wurtzite GaN (space group P63mc), interstitial Rh, charge +2, spin 1/2, about Cs symmetry by r2SCAN on HSE06 geometries => total spin population on the Ga atoms 0.05 electrons, total spin population on the N atoms 0.30 electrons, total spin population on the Rh atoms 0.65 electrons